DFT results

Q: What does DFT-r2SCAN give for Ni₂Co(013) surface in Immm, no. 71 (top layer Ni2Co, then Ni2Co)?
A: The surface energy per unit area is 2.27 J m-2.